First-principles data

DFT-r2SCAN gives the Pᵢ defect in 3C-silicon carbide a nearest-neighbour P–C distance, charge state +2 of 1.75 angstrom and a nearest-neighbour P–C distance, charge state 0 of 1.74 angstrom.
DD-RSH-CAM predicts that the P_N defect in silicon carbodiimide nitride (Si₂CN₄) [Aea2] (Wyckoff 8b site, 1-fold coordinated by C, mean neighbour distance 1.21 Å) (remark: this charge state isn't settled) has a nearest-neighbour P–C distance, charge state +2 of 1.77 angstrom, a distance of the P atom from the lattice site, charge +2 of 1.38 angstrom, a nearest-neighbour P–C distance, charge state +1 of 1.69 angstrom, a distance of the P atom from the lattice site, charge +1 of 1.02 angstrom, a nearest-neighbour P–C distance, charge state 0 of 1.66 angstrom and a distance of the P atom from the lattice site, charge 0 of 0.96 angstrom.
DFT-r2SCAN predicts that the Pᵢ defect in cubic diamond (carbon) has a nearest-neighbour P–C distance, charge state +1 of 1.69 angstrom, a nearest-neighbour P–C distance, charge state 0 of 1.64 angstrom and a nearest-neighbour P–C distance, charge state -1 of 1.53 angstrom.